Q: What does r2SCAN give for HfN (Fm3̄m, no. 225) (under (001)[110] shear, all other stress components relaxed)?
A: The interatomic distance of the most elongated Hf-N neighbor pair at 17.5% applied shear strain is 2.315 Å, the interatomic distance of the most elongated Hf-N neighbor pair at 21% applied shear strain is 2.344 Å, the interatomic distance of the most elongated Hf-N neighbor pair at 24.5% applied shear strain is 2.383 Å, the interatomic distance of the most elongated Hf-N neighbor pair at 28% applied shear strain is 2.435 Å and the interatomic distance of the most elongated Hf-N neighbor pair at 31.5% applied shear strain is 2.501 Å.